Computed values

Q: What does HSE06 (partly with r2SCAN force constants) + T-matrix give for W on C's site in 4H-SiC [P63mc] (4H polytype, hexagonal (h) C site, neutral, W relaxed off the site, like an interstitial beside a vacancy) (remark: not checked against measurements; from a small supercell, whose images affect the defect strongly)?
A: The phonon frequency at the scattering resonance is 3.9 THz.

Task: estimate the PBEsol (partly with r2SCAN force constants) + T-matrix result for an As_C center in diamond (C) (charge state +1) (remark: not checked against measurements; from a small supercell, whose images affect the defect strongly).
Answer: phonon frequency at the scattering resonance 8.7 THz